formula, symmetry, system, theory, remark, result
gas-phase EI fragmentation pathway Co(CO)(NO)(PH₃) + e⁻ → [Co(NO)(PH₃)]⁺ + CO + 2e⁻, -, -, PBE0-D3(BJ)//ωB97X-D3(BJ), not checked against measurements; a ground state's spin is unsure, minimum energy thermochemically required for the reaction at 0 K 8.04 eV
amorphous InGaZnO_x (In/Ga/Zn molar ratio 5/1/6), -, "O atom (bonded to 2 In and 1 Ga at 1.81 to 2.23 Å), defect-free quenched configuration #2", LAK on r2SCAN geometries, such values missed their lab check; a learned potential made the glass, electric quadrupole coupling constant C_Q of the O-17 nucleus 4.16 MHz
Co, No. 225, "free-standing 0.61 nm diameter [110] nanowire, 7-atom repeat unit", RPBE on rescaled PBEsol geometries, this method missed its lab check on elements' work functions, work function 4.20 eV
GaN, No. 186, "WZ, [101̄1] tension, other σ_ij = 0", r²SCAN, -, "ε_trans (⊥ load, ⊥ [1̄21̄0]) at ε_axial = +15% -5.0 %; ε_trans (⊥ load, ⊥ [1̄21̄0]) at ε_axial = +17.5% -5.9 %; ε_trans (⊥ load, ⊥ [1̄21̄0]) at ε_axial = +18.8% -6.3 %"
bare TiSi₂(001) in the C54 phase, -, "butanethiol adsorbed, lateral cell area: 1.57 nm²", r2SCAN+rVV10, the slab has a lower form, "μ_cell(after adsorption) − μ_cell(before adsorption), positive for the positive end outward 0.54 e Å; work function change ΔΦ on adsorption -0.63 eV; ZPE correction to the adsorption energy 0.03 eV; harmonic entropy change of adsorption, ΔS_ads(250 °C, 1 bar) -186 J/(mol K)"
"AlN with dual cation substitution by Ca (8.33%) and Zr (8.33%) in the layered-hexagonal (h-BN-type) phase, layers held planar", -, "0 GPa, Al₄₀Ca₄Zr₄N₄₈ quasirandom supercell, single configuration", LDA, not checked against measurements, relative energy with respect to the wurtzite phase 148.5 meV per formula unit
"HfO₂(1̄11) (monoclinic, clean surface)", -, "C atom (bonded to H, 2 C and Ru, and to Hf of the surface) of intact adsorbed Ru(EtCp)2, surface coverage 0.76 nm⁻²", PBEsol ΔSCF on r2SCAN+rVV10 geometries, "its lab check passed, but had no case like this", C 1s XPS binding energy referred to the vacuum level of the surface before adsorption and calibrated to a single measured peak 289.82 eV
single Ru adatom at a close-packed step on the Ir(100) surface, -, -, r2SCAN+rVV10, functionals disagree on its spin, energy at the lower step edge relative to the terrace -0.302 eV
amorphous Ta₂O₅ with 4.7×10¹⁴ OH/cm², -, "reaction O-H* + Ru(tmm)(CO)3 → O-Ru(CO)3(tmm·H)* (Ru(tmm)(CO)3 = tricarbonyl(trimethylenemethane)ruthenium) at a full inhibitor layer of bis(dimethylamino)dimethylsilane (bound by SiMe2(NMe2)2 + H* → SiC4H12N* + C2H7N; 3.1 per nm²), less one molecule per cell,, 1.27 nm² slab cell, gas phase at 10 Pa", transition-state theory on ωB97M-V//r2SCAN+rVV10, "not checked against measurements; from a constrained structure, not a true saddle; one patch of a glass that a learned potential made; the product can fall back, so it assumes a further step that takes 1 s; the slab has a lower form; with estimated vibrations", "log10 of the net rate per site in s⁻¹ at 150 °C, ignoring competing reactions -9.0; log10 of the net rate per site in s⁻¹ at 250 °C, ignoring competing reactions -9.4; log10 of the net rate per site in s⁻¹ at 350 °C, ignoring competing reactions -10.1"
oxygen vacancy (V_O) in amorphous indium gallium oxide with In:Ga = 1:5, -, "N = 180 atoms, sample 2", r2SCAN + transition-state theory, a learned potential made the glass; not checked against measurements, "log10 D (cm²/s) at 100 °C, q = +2 -24.5; log10 D (cm²/s) at 200 °C, q = +2 -19.7; log10 D (cm²/s) at 300 °C, q = +2 -16.6; log10 D (cm²/s) at 400 °C, q = +2 -14.4"
clean Si(001) 2×1, -, "reaction PH3(g) → PH2* + H* (dissociative adsorption; PH2 goes to the Si atom and H to the Sb atom) at the two atoms of one dimer (bare Si and bare Sb), 2.36 nm² slab cell", r2SCAN+rVV10, -, d(P–Si) at the TS (bond formed) 2.28 Å; d(H–Sb) at the TS (bond formed) 1.95 Å; transition-state interatomic distance of the P–H bond broken in the reaction 1.82 Å; lower bound on the imaginary vibrational wavenumber of the transition state 794 cm^-1
"a free-standing (0001) film of 6 cation layers cut from α (corundum, R-3c) Ga2O3", -, "indexed on a 5.0 × 5.0 × 13.4 Å cell, with 1 HF taken up on each face per 22 Å² cell", r2SCAN+rVV10, not checked against measurements, "surface energy (mean of both faces, relative to the crystal and free HF at 0 K) 0.34 J/m2; energy relative to the bulk β (C2/m) phase and free HF at 0 K 74.0 meV per cation; energy of the crystal that it was cut from relative to the bulk β (C2/m) phase -1.3 meV per cation; [E(slab + n HF) − E(bare slab) − n E(HF)]/n -1.570 eV"
H-terminated Si(100)-(2×1) (one H per dimer atom), -, "etch step (*Si)2(*SiH)SiCl + HF(g) → (*Si)2SiClF + *SiH2 (HF breaking the Si-Si dimer bond), periodic slab with a lateral area of 1.18 nm²", r2SCAN+rVV10, not checked against measurements, adsorption energy of the pre-reaction complex (negative if exothermic) -0.36 eV; energy change on forming the product from the separated reactants -1.31 eV
the gas-phase dissociative ionization e⁻ + Cr(PF3) → Cr⁺ + PF3 + 2 e⁻, -, -, ωB97M-V//ωB97X-D3(BJ), not checked against measurements, minimum energy thermochemically required for the reaction at 0 K 6.75 eV
ZrMoGe, Pnma, "r2SCAN structure, axes b < a < c", PBEsol, -, ρ₀λ product along a (constant mean free path approximation) 17.5 ×10⁻¹⁶ Ω m²; ρλ along the b axis at constant λ 27.0 ×10⁻¹⁶ Ω m²; ρλ along the c axis at constant λ 20.4 ×10⁻¹⁶ Ω m²; ρ_0λ from the directionally averaged conductivity in the constant-mean-free-path approximation 21.0 ×10⁻¹⁶ Ω m²
gas-phase reaction [Nb(NH2)5]2 → 2 Nb(NH2)5, -, -, a collision-limit estimate on PBE0-D3(BJ), not checked against measurements, log10 of an upper bound on the high-pressure rate constant in s⁻¹ at 200 °C 8.9; log10 of an upper bound on the high-pressure rate constant in s⁻¹ at 300 °C 11.1; log10 of an upper bound on the high-pressure rate constant in s⁻¹ at 400 °C 12.7
Li₂IrIn, No. 216, r2SCAN-optimized geometry, LAK, -, ρλ at constant λ 11.5 ×10⁻¹⁶ Ω m²
H-adatom-decorated Fe_W in isolated 1L 2H-WSe₂, -, -, rev-vdW-DF2, the same atoms are lower as another defect; its spin or shape changed in this method; not checked against measurements, "binding energy of the complex (neutral pair from neutral constituents, isolated defects minus complex) 1.48 eV"
fourth transition state in the aqueous cleavage of the Si-N bond of Si(NH2)3-NHSiH3 (a cluster model of silicon nitride) by water (helped by NH4⁺), -, "3 further explicit waters, etchant at 1 mol/L, associative path; at this point: H transfer", B3LYP-D4/C-PCM, -, d(Si–N) for the bond to the leaving group 1.835 Å; modulus of the imaginary frequency ω_i 1007 cm^-1
gaseous SiCl3(Me-amd)⁺, -, "doublet, cation of: trichloro(N,N'-dimethylacetamidinato)silane", ωB97X-D3(BJ), -, zero-point vibrational energy 3.739 eV
gas-phase reaction ZnH(iBu) → ZnH2 + Me2C=CH2, -, -, CCSD(T)//PBE0-D3(BJ), not checked against measurements, one-step enthalpic barrier at 298 K 166.9 kJ/mol
InGaZnO₄ in the amorphous phase, -, "Ga atom (bonded to 5 O; to 4 O without the defect; 2.64 Å from the defect) at interstitial H (charge -1; as a hydroxyl; nearest metals In at 2.4 Å, Zn at 2.5 Å, Ga at 2.6 Å, Zn at 2.9 Å and In at 3.0 Å)", r²SCAN, "not checked against measurements; a learned potential made the glass; the structure isn't a minimum in HSE06; it may ionize in a larger cell; metals trap two of the electrons, and in HSE06 such forms are almost never as stable as charge +1; without the cell's charged background, about 0.2 eV higher per unit of positive charge; with the core hole its sign may differ", "Ga 1s binding energy shift in the initial-state approximation, relative to the Ga mean in the pristine film -0.04 eV; ΔE_B(Ga 1s, initial state) with respect to the same site in the defect-free cell 0.10 eV"
wurtzite-type AlN with boron substituted on 4.17% and gadolinium on 4.17% of the cation sites, -, "0 GPa, Al₄₄B₂Gd₂N₄₈ quasirandom supercell, single configuration", r2SCAN+rVV10, -, "static relative permittivity ε_r normal to c at constant strain 8.57; c-axis static dielectric constant, strain-clamped 9.80"
the gas-phase dissociative ionization e⁻ + TaEtCl4 → TaCl4⁺ + C2H5 + 2 e⁻, -, -, r2SCAN-D4//ωB97X-D3(BJ), not checked against measurements, minimum energy thermochemically required for the reaction at 0 K 9.14 eV